Simulation summary

| compound | space group | theory | remark | formation energy [eV/atom] |
|---|---|---|---|---|
| Sn2ZrCaO7 | C2, no. 5 | MACE-MPA-0 (machine-learned potential) | - | -2.44 |
| Ba4AsBrCl4 | Cm, no. 8 | LAK | doubtful: it includes the strain energy of another functional's geometry | -2.52 |
| Al3NiPt4 | I4/mmm | r²SCAN | - | -0.87 |
| ZnCaRb2F6 | Fm-3m, no. 225 | PBEsol+D3 | - | -3.07 |